When scandium carbide (Sc3C2) (#12) is calculated with DFT (r2SCAN), the modulus of rigidity is 68 GPa and the Young's modulus of elasticity is 166 GPa. We ran DFT (r2SCAN) on Al2PBr3 (#122) and found that its modulus of rigidity is 14 GPa and its Young's modulus of elasticity is 33 GPa. We ran DFT (r2SCAN) on the Hf-Pd compound Hf5Pd3 (#123) and found that its modulus of rigidity is 51 GPa and its Young's modulus of elasticity is 137 GPa. When Ce2AsO2 (#164) is calculated with DFT (r2SCAN), the modulus of rigidity is 61 GPa and the Young's modulus of elasticity is 154 GPa. We ran DFT (r2SCAN) on Ca2Y4O4TeF6 (#139) and found that its modulus of rigidity is 50 GPa and its Young's modulus of elasticity is 128 GPa. When sodium nickel cobalt oxide (NaNi2CoO6) (#10) is calculated with r2SCAN+U+rVV10, the modulus of rigidity is 48 GPa and the Young's modulus of elasticity is 118 GPa. When silver tantalum sulfide (AgTa4S8) (#194) is calculated with DFT (r2SCAN), the modulus of rigidity is 31 GPa and the Young's modulus of elasticity is 79 GPa. When molybdenum iridium silicide (MoIrSi) (#62) is calculated with DFT (r2SCAN), the modulus of rigidity is 136 GPa and the Young's modulus of elasticity is 350 GPa. We ran DFT (r2SCAN) on the Li-Au compound Li2Au3 (#213) and found that its modulus of rigidity is 23 GPa and its Young's modulus of elasticity is 64 GPa. We ran r2SCAN+rVV10 on TlBaSn2N2 (P-3m1) and found that its modulus of rigidity is 18 GPa and its Young's modulus of elasticity is 48 GPa. We ran DFT (r2SCAN) on the Hf-Os-Al compound HfOs2Al2 (#139) and found that its modulus of rigidity is 146 GPa and its Young's modulus of elasticity is 360 GPa. When the Fe-Co-Ni compound FeCoNi2 (#123) is calculated with DFT (r2SCAN), the modulus of rigidity is 88 GPa and the Young's modulus of elasticity is 230 GPa. We ran r2SCAN+rVV10 on TlHf2GeTe2 (P63/mmc) and found that its modulus of rigidity is 32 GPa and its Young's modulus of elasticity is 81 GPa. When Ac2TeSe (#123) is calculated with r2SCAN+rVV10, the modulus of rigidity is 35 GPa and the Young's modulus of elasticity is 87 GPa. We ran DFT (r2SCAN) on CuIn4Nb5O20 (P2/c) and found that its modulus of rigidity is 68 GPa and its Young's modulus of elasticity is 181 GPa. When CaFe2O4-type BaLa2O4 is calculated with DFT (r2SCAN), the modulus of rigidity is 42 GPa and the Young's modulus of elasticity is 109 GPa. We ran DFT (r2SCAN) on CaMn3GaAl7Te16 (#1) and found that its modulus of rigidity is 14 GPa and its Young's modulus of elasticity is 36 GPa. When the Na-Cu compound NaCu5 (#191) is calculated with DFT (r2SCAN), the modulus of rigidity is 46 GPa and the Young's modulus of elasticity is 120 GPa. When the Hf-Ni compound HfNi3 (#194) is calculated with DFT (r2SCAN), the modulus of rigidity is 86 GPa and the Young's modulus of elasticity is 225 GPa. We ran DFT (r2SCAN) on barium lanthanum boride (Ba3LaB24) (#229) and found that its modulus of rigidity is 143 GPa and its Young's modulus of elasticity is 330 GPa. We ran DFT (r2SCAN) on Sr16AcBi8Sc7O48 (#2) and found that its modulus of rigidity is 71 GPa and its Young's modulus of elasticity is 180 GPa. We ran DFT (PBEsol) on NaPd3AsP5 (P21/c) and found that its modulus of rigidity is 44 GPa and its Young's modulus of elasticity is 115 GPa. When Mo3Au2N2 (P63/mmc) is calculated with DFT (r2SCAN), the modulus of rigidity is 78 GPa and the Young's modulus of elasticity is 212 GPa. We ran DFT (r2SCAN) on scandium molybdenum silicide (Sc2MoSi2) (#71) and found that its modulus of rigidity is 70 GPa and its Young's modulus of elasticity is 176 GPa.